HSE06 + spin-orbit coupling predicts that holes in YZn3N3 (space group P63/mmc) has a peak relaxation-time-normalized power factor at 300 K of 9.7 ×10¹⁰ W/(m K² s), a peak relaxation-time-normalized power factor at 600 K of 23 ×10¹⁰ W/(m K² s) and a peak relaxation-time-normalized power factor at 900 K of 33 ×10¹⁰ W/(m K² s).